First-principles data

We ran SevenNet-0 (machine-learned potential) on BaPdGa (space group P21/c) (remark: without LO-TO splitting) and found that its highest-frequency Γ mode without LO–TO splitting is 215 cm⁻¹.